{"formula": "bare monoclinic HfO2(001)", "case": "surface Hf atom (bonded to 4 O, and to C of the adsorbate; 0.8 Å below the adsorbate-free surface's top heavy atom) beside reacted AlEt3 (split into C4H10Al (on Hf and O) and C2H5 (on Hf)), coverage 0.95 per nm²", "xc": "r2SCAN ΔSCF on r2SCAN+rVV10 geometries", "remark": "its lab check passed, but had no case like this; the surface is metastable, as it has a lower form; its calibration, in a metal, may not carry over; other products may be lower; less sure for a transition metal in a compound", "EB(Hf 4f7/2) (adsorbate-free surface E_vac = 0, calibrated to one experimental line) [eV]": 21.78}